Computed values

| Crystal | Space group | System | Theory | Volume per atom [A^3/atom] |
|---|---|---|---|---|
| trigonal beryllium tantalum scandium germanide (Be₂TaScGe₂) | P-3m1 | at 4 gigapascals | GGA-PBE | 14 |